- Ga3Al3Sb2As4 in P3m1: HSE06+D3(BJ) (remark: doubtful: it includes the strain energy of another functional's geometry) Ga3SbAs2–Al3SbAs2 mixing energy (P3m1 endmembers as reference) 2.770 meV atom⁻¹